DFT results

crystal; symmetry; theory; max abs(m) in Mn atomic spheres [μB]
MnTiO4; P21/c; HSE06; 2.58